amorphous In-Zn mixed oxide with a molar In-to-Zn ratio of 5:1, O atom (of a hydroxyl; neighbours In at 2.10 Å (which has 5 O), In at 2.23 Å (5 O), In at 2.36 Å (6 O); H at 1.018 Å; 1.02 Å from the defect) at an O vacancy holding two H (charge +2; as one H on metal and a hydroxyl; the missing O was bonded to 2 In and 1 Zn; nearest metals Zn at 1.9 Å, In at 2.3 Å, In at 2.5 Å, Zn at 2.7 Å and In at 3.4 Å) by r²SCAN ΔSCF (remark: a learned potential made the glass; without the cell's charged background, about 0.2 eV higher per unit of positive charge) → O 1s XPS binding energy shift vs. the mean over O atoms in the defect-free film 1.24 eV
amorphous In-Ga oxide (In:Ga = 3:1), Ga atom (bonded to 6 O; 2.46 Å from the defect) at interstitial H (charge +1; as a hydroxyl; nearest metals Ga at 2.5 Å, In at 2.5 Å, Ga at 2.7 Å, In at 2.7 Å and Ga at 3.0 Å) by DFT (r2SCAN) (remark: such values missed their lab check; a learned potential made the glass; includes a lasting rearrangement of the glass) → ⁷¹Ga C_Q 17.4 MHz, EFG tensor asymmetry 0.64
reaction Zr(CH3CH(CH2)CH3)CpCl2* → Zr(CH3C(CH2)CH3)CpCl2* + H* on Al-terminated D023-ZrAl3(110) by rev-vdW-DF2 (remark: this method puts whole depositions too far uphill; a bond is so stretched that an adsorbate may be little more than its pieces) → reaction energy E_rxn, non-interacting separate adsorbates 0.20 eV
[Ca(C2H4NO2)(OH)(H2O)5](aq), capped trigonal prismatic, singlet, ligand bound by 1 carboxyl O; ligand, in any protonation state: glycinate by ωB97M-V/SMD//B3LYP-D4 with no outer waters → HOMO energy level (E_HOMO) -9.762 eV, E_LUMO (possibly a diffuse state) 0.563 eV, gas-to-solution transfer energy (continuum solvent model) -180.3 kJ mol⁻¹, total dipole moment 7.84 D
polar orthorhombic (Pca21) ZrO2, (101) film at +2% biaxial strain, uniform polarization reversal through the tetragonal structure by r²SCAN+rVV10 (remark: this method missed its lab check; real films switch at far lower fields) → intrinsic E_c from the steepest slope of the path (forward) 7.6 MV/cm, theoretical intrinsic coercivity from the steepest slope of the polarization-reversal path, backward 7.6 MV/cm
h-BN-like BeO with 25% Mg substitution on the cation sublattice, layers constrained to be planar, fully relaxed Be36Mg12O48 supercell, one special quasi-random structure by HSE06 on r²SCAN+rVV10 geometries (remark: this method missed its lab check) → calculated band gap (counting any defect levels) 6.51 eV
short-circuited Pt(001)/BaTiO3(001)/Pt(001) capacitor with a tetragonal P4mm film, 17 cation planes thick, ending in TiO2, fcc Pt strained to fit the film, abrupt single-domain model, with Nb in place of all the outermost cations at its top interface, polarized toward the top interface, reached by spontaneous reversal from the opposite polarity by RPBE on r²SCAN+rVV10 geometries (remark: not checked against measurements) → out-of-plane E-field in the film (negative if depolarizing) 0.6 MV/cm
gas-phase dissociation Fe(chd)(CO)3⁻ (rearranged) → Fe(chd)(CO)2⁻ + CO, chd: 1,3-cyclohexadiene by ωB97M-V//ωB97X-D3(BJ) (remark: not checked against measurements; the double hybrid and the other functionals disagree) → reaction energy for dissociation at 0 K 0.85 eV
splitting of surface-bound SiH2I2 into surface-bound SiHI2 and H on the Co/Si-terminated (100) face of CoSi already carrying 13.7 adsorbed silicon atoms per square nanometer, 1.17 nm² of surface per periodic cell by harmonic transition-state theory on RPBE//rev-vdW-DF2 (remark: the reactant is unbound in this method, so this means little) → log10 k_fwd (s⁻¹) at 200 °C 8.6, log10 k_fwd (s⁻¹) at 300 °C 9.3, log10 k_fwd (s⁻¹) at 400 °C 9.8
gaseous PH2(NCO), name: (isocyanato)phosphine by G0W0@ωB97X-D3(BJ)//ωB97X-D3(BJ) → IE of occupied level 7, numbered from the top with degenerate levels merged 16.9 eV, IE of occupied level 8, numbered from the top with degenerate levels merged 17.8 eV
shorted MIM capacitor with a wurtzite Al0.86B0.14N(0001) dielectric and Rh(111) electrodes, 8 cation monolayers, chemically ordered with zigzag rows of the minor cation, single-domain state, abrupt contacts to fcc Rh strained onto the film by RPBE on r²SCAN+rVV10 geometries (remark: the same calculation in HSE06 missed its lab check) → n-type Schottky barrier with polarisation pointing away from the interface 3.27 eV, conduction-band offset from the electrode Fermi level (P toward the interface) 2.45 eV, depth of the valence-band maximum below the electrode Fermi level (P away from the interface) 1.21 eV, hole SBH at the interface on the head side of the polarization vector 2.03 eV
interstitial Sc atom in organosilicate glass (SiCOH) with a single methyl group per Si, in the +1 charge state, mean over the most stable site of each cell by DFT (r2SCAN) (remark: this method missed its lab check; the glass is a bond-switching model) → shortest Sc–X distance (X = any atom) 1.89 Å
bare wurtzite ZnO(10-10), N atom (in FN; bonded to F, and to O of the surface) of reacted NF3 (split into FN (on O) and 2 × F (on Zn)), coverage 0.75 per nm² by HSE06 ΔSCF on r²SCAN+rVV10 geometries (remark: not checked against measurements; other products may be lower; less sure, as electrons probably drifted into a level that the hole pulls down; functionals disagree widely) → N 1s BE shift from N with 3 bonded F neighbors in NF3 vapor -5.53 eV
gaseous Mn(OH)(hfac), name: (hexafluoroacetylacetonato)(hydroxo)manganese by binary-encounter-Bethe (BEB) theory on G0W0 levels//ωB97X-D3(BJ) (remark: not checked against measurements) → maximum total ionisation cross section by electron impact 23.4 Å², electron energy at the ionization cross section maximum 106 eV
AlN, Ge on the Al site complexed with interstitial N, charge +1, spin 1/2, about Cs symmetry, nucleus: Al with 4 N at 1.84 to 1.88 Å, 2.54 Å from the atom with the most spin, mean of 2 alike by r²SCAN on HSE06 geometries → aluminum-27 nuclear quadrupole coupling eQV_zz/h 9.72 MHz, Voronoi spin population of the atom 0.025 electrons
amorphous In-Ga mixed oxide with a molar In-to-Ga ratio of 1:2, Ga atom (bonded to 4 O; 2.96 Å from the defect) at interstitial H (charge -1; as a hydroxyl; nearest metals Ga at 2.3 Å, Ga at 2.4 Å, Ga at 2.6 Å, Ga at 3.0 Å and In at 3.3 Å) by LAK on r²SCAN geometries (remark: such values missed their lab check; a learned potential made the glass; metals trap two of the electrons, and in HSE06 such forms are almost never as stable as charge +1) → ⁷¹Ga C_Q -11.9 MHz